bare Si(100), with buckled dimers (p(2×2)), Cl atom (bonded to Si of the surface) of reacted BCl3 (split into BCl2 (on Si) and Cl (on Si)), coverage 0.85 per nm²
functional: HSE06 ΔSCF on r2SCAN+rVV10 geometries
remark: its lab check passed, but had no case like this; other products may be lower
core-level Cl 2p3/2 binding energy (from the vacuum level of the adsorbate-free surface, calibrated to one measured line): 203.96 eV

hydroxylated m-HfO2(-111) slab with 2.3 singly coordinated and 2.3 bridge-bonded OH groups per nm² of surface, Cl atom (bonded to Si, and to Hf of the surface) of intact adsorbed SiMe3Cl, areal coverage of 0.76 per square nanometer
functional: r2SCAN ΔSCF on r2SCAN+rVV10 geometries
remark: its lab check passed, but had no case like this; at best metastable, as a reacted form is lower
core-level Cl 2p3/2 binding energy (from the vacuum level of the adsorbate-free surface, calibrated to one measured line): 205.27 eV

clean (001)-oriented C54 TiSi2 surface, Cl atom (bonded to Ti of the surface) of reacted SiCl4 (split into Cl3Si (on Si and Ti) and Cl (on Ti)), areal coverage of 0.64 per square nanometer
functional: PBEsol ΔSCF on r2SCAN+rVV10 geometries
remark: its lab check passed, but had no case like this; the thin slab distorts; the surface is metastable, as it has a lower form; other products may be lower
core-level Cl 2p3/2 binding energy (from the Fermi level, calibrated to one measured line): 198.13 eV

α-cristobalite SiO2(101) slab with a surface F density of 4.9 atoms/nm², Cl atom (bonded to Hf; one of 4 alike) of intact adsorbed HfCl4, areal coverage of 0.61 per square nanometer
functional: HSE06 ΔSCF on r2SCAN+rVV10 geometries
remark: its lab check passed, but had no case like this
core-level Cl 2p3/2 binding energy (from the vacuum level of the adsorbate-free surface, calibrated to one measured line): 205.34 eV

amorphous Al2O3 bearing 7.2 fluorine atoms per square nanometer, Cl atom (bonded to Al, and to Al of the surface) of intact adsorbed AlCl3, areal coverage of 0.90 per square nanometer
functional: r2SCAN ΔSCF on r2SCAN+rVV10 geometries
remark: its lab check passed, but had no case like this; one small patch, and a learned potential made the glass; the surface is metastable, as it has a lower form; a bond of the surface opens
core-level Cl 2p3/2 binding energy (from the vacuum level of the adsorbate-free surface, calibrated to one measured line): 206.15 eV

pristine Ru(0001), Cl atom (in Cl3Si; bonded to Si, and to Ru of the surface; one of 2 alike) of reacted SiCl4 (split into Cl3Si (on Ru) and Cl (on Ru)), areal coverage of 0.99 per square nanometer
functional: RPBE ΔSCF on r2SCAN+rVV10 geometries
remark: its lab check passed, but had no case like this; other products may be lower
core-level Cl 2p3/2 binding energy (from the Fermi level, calibrated to one measured line): 199.16 eV

pristine Mo(110), Cl atom (bonded to 3 Mo of the surface; one of 3 alike) of reacted PCl3 (split into P (on Mo) and 3 × Cl (on Mo)), areal coverage of 0.89 per square nanometer
functional: RPBE ΔSCF on r2SCAN+rVV10 geometries
remark: its lab check passed, but had no case like this; other products may be lower
core-level Cl 2p3/2 binding energy (from the Fermi level, calibrated to one measured line): 199.35 eV

Ir(111)-(2×2) with 0.25 ML of O in fcc sites, Cl atom (bonded to Ir of the surface) of reacted TaCl5 (split into Cl4Ta (on Ir and O) and Cl (on Ir)), areal coverage of 0.98 per square nanometer
functional: RPBE ΔSCF on r2SCAN+rVV10 geometries
remark: its lab check passed, but had no case like this; other products may be lower
core-level Cl 2p3/2 binding energy (from the Fermi level, calibrated to one measured line): 196.93 eV

bare β-Si3N4 (10-10) surface, Cl atom (in Cl2Hf; bonded to Hf, and to Si of the surface) of reacted HfCl4 (split into Cl2Hf (on N and Si) and 2 × Cl (on Si)), areal coverage of 0.76 per square nanometer
functional: PBEsol ΔSCF on r2SCAN+rVV10 geometries
remark: its lab check passed, but had no case like this; other products may be lower
core-level Cl 2p3/2 binding energy (from the vacuum level of the adsorbate-free surface, calibrated to one measured line): 206.36 eV

bare Ge(100), with buckled dimers (p(2×2)), Cl atom (bonded to Ge of the surface) of reacted HCl (split into Cl (on Ge) and H (on Ge)), coverage 0.78 per nm²
functional: HSE06 ΔSCF on r2SCAN+rVV10 geometries
remark: other products may be lower
core-level Cl 2p3/2 binding energy (from the vacuum level of the adsorbate-free surface, calibrated to one measured line): 203.04 eV

gaseous indium trichloride (InCl3), Cl atom (bonded to In; one of 3 alike), molecule in vacuo
functional: r2SCAN ΔSCF on r2SCAN+rVV10 geometries
remark: its lab check passed, but lacked some of these elements
core-level Cl 2p3/2 binding energy (from the vacuum level, calibrated to one measured line): 205.93 eV
core-level Cl 2p3/2 binding-energy shift (relative to Cl bonded to H in gaseous HCl): -1.46 eV
initial-state part of the Cl 2p3/2 shift (relative to Cl bonded to H in gaseous HCl): 0.00 eV
final-state (screening) part of the Cl 2p3/2 shift (relative to Cl bonded to H in gaseous HCl): -1.46 eV

bare TiN(100), Cl atom (bonded to Ti, and to Ti of the surface; one of 4 alike) of intact adsorbed TiCl4, coverage 0.86 per nm²
functional: PBEsol ΔSCF on r2SCAN+rVV10 geometries
remark: its lab check passed, but had no case like this
core-level Cl 2p3/2 binding energy (from the Fermi level, calibrated to one measured line): 199.13 eV

pristine Cu(111), Cl atom (bonded to 3 Cu of the surface) of the adsorbed product of the step SiH2Cl2 → SiH2Cl* + Cl*, areal coverage of 1.14 per square nanometer
functional: r2SCAN ΔSCF on r2SCAN+rVV10 geometries
remark: its lab check passed, but had no case like this; the product may have lower forms
core-level Cl 2p3/2 binding energy (from the Fermi level, calibrated to one measured line): 198.34 eV

amorphous InGaZnO4 with 6.9 OH per nm², Cl atom (in Cl3Hf; bonded to Hf, and to Ga of the surface) of the adsorbed product of the step O-H* + HfCl4 → O-HfCl3* + HCl, coverage 0.86 per nm²
functional: r2SCAN ΔSCF on r2SCAN+rVV10 geometries
remark: its lab check passed, but had no case like this; one small patch, and a learned potential made the glass; the surface is metastable, as it has a lower form; the product may have lower forms
core-level Cl 2p3/2 binding energy (from the vacuum level of the adsorbate-free surface, calibrated to one measured line): 203.99 eV

clean RuAl(110) slab, Cl atom (in AlCl2; bonded to Al, and to Ru of the surface) of reacted AlCl3 (split into AlCl2 (on Ru) and Cl (on Al and Ru)), areal coverage of 1.00 per square nanometer
functional: RPBE ΔSCF on r2SCAN+rVV10 geometries
remark: its lab check passed, but had no case like this; other products may be lower
core-level Cl 2p3/2 binding energy (from the Fermi level, calibrated to one measured line): 198.72 eV

bare NiAl(110), Cl atom (bonded to Al and Ni of the surface) of reacted WCl6 (split into Cl4W (on Al and Ni) and 2 × Cl (on Al and Ni)), coverage 1.08 per nm²
functional: PBEsol ΔSCF on r2SCAN+rVV10 geometries
remark: its lab check passed, but had no case like this; other products may be lower
core-level Cl 2p3/2 binding energy (from the Fermi level, calibrated to one measured line): 198.69 eV